Calculated properties

PdCo5NiAgIn4 [Pmm2]; DFT-PBE (remark: doubtful: the cell and its end members may not have kept one structure); energy of mixing from PdNi6AgIn4 and PdCo6AgIn4 in the Pmm2 structure 8.993 meV/atom